With PBEsol, we obtain for tetragonal MgRuCo2C (P4/mmm) (ε_biax = +3% in the (001) plane) a net moment of 0.4 μB/atom.
With r²SCAN, we obtain for NiGe3S4 (Pmmm) a net moment of 0.2 μB/atom.
When FeNi3 (Cu3Au type, Pm-3m) is measured, the saturation moment per atom is 1.2 μB (0 K, ordered state). Calculations on tetragonal FeNi3 (I4/mmm) with r2SCAN-L yield a net moment of 1.2 μB/atom.
With r²SCAN, we obtain for hexagonal VNiSb (P6_3/mmc) a net moment of 0.6 μB/atom.
Calculations on orthorhombic Pt2Ni3CoAl6 (Amm2) with LDA yield a net moment of 0.0 μB/atom.
With LDA, we obtain for orthorhombic Fe3Ni (Immm) a net moment of 2.0 μB/atom.
With PBEsol+SOC, we obtain for Mn6Ga2C (Fm-3m) a net moment of 1.3 μB/atom.
Calculations on rhombohedral CsReF6 (R-3m) with PBEsol yield a net moment of 0.2 μB/atom.
Calculations on CoCu (R-3m) (at 10 GPa) with LDA yield a net moment of 0.8 μB/atom.
With HSEsol, we obtain for cubic MnNi7 (Fm-3m) (under an applied pressure of 8 GPa) a net moment of 1.1 μB/atom.
Calculations on tetragonal Sc5Mn4Cu (P4/mmm) with r²SCAN yield a net moment of 1.1 μB/atom.
With rMS-RPBEl, we obtain for rhombohedral NaTbS2 (R-3m) a net moment of 1.5 μB/atom.